Simulation summary

Measurements on GeBiSbTe4 (trigonal, R-3m) find a band gap of 0.2 eV. At the DFT-r2SCAN level, GeBiSbTe₄ [Pm] shows a calculated electronic band gap of 0.27 eV. At the DFT-PBEsol level, a sheet of Ga6Te2SSe3 shows a calculated electronic band gap of 1.95 eV.